First-principles data

LaScCu2Ge2 (P-3m1); r2SCAN; R(450 nm) 43 %; R(550 nm) 49 %; R(633 nm) 44 %; R(650 nm) 45 %